| Formula | Symmetry | System | Theory | Remark | Result | experiment |
|---|---|---|---|---|---|---|
| ZnO | - | sheet | LDA | - | highest Γ-point phonon frequency of the simulation cell 590.0 cm⁻¹ | - |
| AgGa$_4$ | No. 68 | - | PET-OMat-S (machine-learned potential) | - | highest Γ-point phonon frequency of the simulation cell 170.8 cm⁻¹ | - |
| SrLa | Cmmm | - | PBEsol | - | highest Γ-point phonon frequency of the simulation cell 100.7 cm⁻¹ | - |
| HgMnTe$_2$ | No. 47 | - | PET-OMat-S (machine-learned potential) | - | highest Γ-point phonon frequency of the simulation cell 135.0 cm⁻¹ | - |
| Ru$_2$Ga | No. 65 | - | MACE-MPA-0 (machine-learned potential) | - | highest Γ-point phonon frequency of the simulation cell 147.6 cm⁻¹ | - |
| SnGeSi$_2$O$_8$ | No. 38 | - | rigid-ion Morse (force field) | - | highest Γ-point phonon frequency of the simulation cell 992.9 cm⁻¹; energy relative to the ordered Pmmm structure 3.299 meV atom⁻¹ | - |
| Sr$_2$MgWO$_6$ | No. 124 | - | PET-MAD-S 1.6 (machine-learned potential) | - | highest Γ-point phonon frequency of the simulation cell 865.2 cm⁻¹; energy relative to the ordered I4/m structure 107.8 meV atom⁻¹ | - |
| rhombohedral Sb | R-3m | - | CHGNet 0.3.0 (machine-learned potential) | doubtful: it relaxed to a cell whose proportions differ from the given one's by over 8% | highest Γ-point phonon frequency of the simulation cell 71.35 cm⁻¹ | - |
| Cu | Fm-3m | - | PET-OMat-S (machine-learned potential) | - | highest Γ-point phonon frequency of the simulation cell 243.6 cm⁻¹ | - |
| SnBi$_2$Se$_4$ | No. 66 | - | PET-MAD-S 1.6 (machine-learned potential) | - | highest Γ-point phonon frequency of the simulation cell 160.4 cm⁻¹; energy relative to the ordered I-4m2 structure -10.04 meV atom⁻¹ | - |
| NiO | No. 166 | shear strain of +3.6% between the [11-20] and [1-100] directions | PBE | - | highest Γ-point phonon frequency of the simulation cell 429.6 cm⁻¹; maximum atom-resolved spin moment 1.348 μB; strain energy E$_s$ 2.818 meV atom⁻¹; shear stress σ$_s$ 2.741 GPa | unstrained NiO (rhombohedral, R-3m): ordered moment = 2 μB (for Ni, neutron diffraction) |
| Fe | No. 139 | (001) in-plane biaxial strain of +2.4% | EAM (force field) | doubtful: it relaxed to a cell whose proportions differ from the given one's by over 8% | highest Γ-point phonon frequency of the simulation cell 332.4 cm⁻¹; strain energy E$_s$ -11.48 meV atom⁻¹; mean biaxial stress (tension positive) -9.750 GPa | - |
| CsCdI$_2$Br | No. 69 | - | MACE-MPA-0 (machine-learned potential) | - | highest Γ-point phonon frequency of the simulation cell 127.6 cm⁻¹; energy relative to the ordered Pmmm structure 5.200 meV atom⁻¹ | - |
| CdO | - | sheet | SevenNet-0 (machine-learned potential) | - | highest Γ-point phonon frequency of the simulation cell 427.7 cm⁻¹ | - |
| Sr$_2$ZrTiO$_6$ | No. 124 | - | SevenNet-0 (machine-learned potential) | - | highest Γ-point phonon frequency of the simulation cell 822.4 cm⁻¹; energy relative to the ordered I4/m structure 13.58 meV atom⁻¹ | - |
| BaCaLuAsO$_6$ | No. 131 | - | MACE-MPA-0 (machine-learned potential) | - | highest Γ-point phonon frequency of the simulation cell 749.9 cm⁻¹; energy relative to the ordered F-43m structure -6.943 meV atom⁻¹ | - |
| WSeO$_6$ | No. 103 | - | PET-OMAD-S (machine-learned potential) | - | highest Γ-point phonon frequency of the simulation cell 1011 cm⁻¹ | - |
| rock-salt HfN | Fm-3m | - | SevenNet-0 (machine-learned potential) | - | highest Γ-point phonon frequency of the simulation cell 345.7 cm⁻¹ | - |
| FeSbO$_4$ | No. 65 | uniaxial [010] strain of +2.4%, laterally clamped | MACE-MPA-0 (machine-learned potential) | - | highest Γ-point phonon frequency of the simulation cell 636.8 cm⁻¹; strain energy E$_s$ 4.734 meV atom⁻¹; applied uniaxial stress (σ > 0 for tension) 5.249 GPa | - |
| WFeB | No. 69 | - | PET-OMat-S (machine-learned potential) | - | highest Γ-point phonon frequency of the simulation cell 670.4 cm⁻¹ | - |
| CoFe$_3$ | No. 12 | - | MACE-MPA-0 (machine-learned potential) | - | highest Γ-point phonon frequency of the simulation cell 228.0 cm⁻¹ | - |
| Ge$_2$N$_2$O | No. 36 | - | PBE | - | highest Γ-point phonon frequency of the simulation cell 856.3 cm⁻¹ | - |
| SrMnF$_4$ | No. 140 | - | CHGNet 0.3.0 (machine-learned potential) | - | highest Γ-point phonon frequency of the simulation cell 437.4 cm⁻¹ | - |
| CuNbO3 | R-3c | at 6 GPa | PET-OMAD-S (machine-learned potential) | - | highest Γ-point phonon frequency of the simulation cell 795.8 cm⁻¹ | - |
| bct Sn | I4/mmm | - | MACE-MPA-0 (machine-learned potential) | - | highest Γ-point phonon frequency of the simulation cell 88.78 cm⁻¹ | - |
| ZrO$_2$ | No. 68 | constrained to the TiO$_2$ lattice | PBEsol | - | highest Γ-point phonon frequency of the simulation cell 832.4 cm⁻¹ | - |
| InGaSb$_2$ | No. 8 | ordering with Cm symmetry, 54% of pairs unlike | LDA | - | highest Γ-point phonon frequency of the simulation cell 217.4 cm⁻¹ | - |
| MnTe | R-3m | - | PET-OMat-S (machine-learned potential) | - | highest Γ-point phonon frequency of the simulation cell 184.5 cm⁻¹ | - |
| TiSiO$_4$ | No. 216 | - | LDA | - | highest Γ-point phonon frequency of the simulation cell 1163 cm⁻¹ | - |
| Na$_2$SrSiS$_4$ | No. 112 | - | PET-MAD-S 1.6 (machine-learned potential) | - | highest Γ-point phonon frequency of the simulation cell 525.1 cm⁻¹; energy relative to the ordered I-42m structure 109.6 meV atom⁻¹ | - |
| Nb | No. 139 | - | PBE | doubtful | highest Γ-point phonon frequency of the simulation cell 216.2 cm⁻¹ | - |
| MnSe | No. 166 | under biaxial strain of +2% in the (11-20) plane, other dimensions fixed | SevenNet-0 (machine-learned potential) | - | highest Γ-point phonon frequency of the simulation cell 189.1 cm⁻¹; strain energy E$_s$ 7.833 meV atom⁻¹; mean biaxial stress (tension positive) 2.995 GPa | - |